crystal & symmetry & system & method & calculated band gap [eV] & measured \\
\hline
LaSb2AlO6 & R3 & at 7.5 GPa & HSE06@PBE & 3.65 & - \\
ε-TiH2 & No. 139 & -0.5% isotropic strain within the (110) plane & WC & 0.00 & unstrained TiH2 (phase not stated): band gap 0 eV (a metal, no gap) \\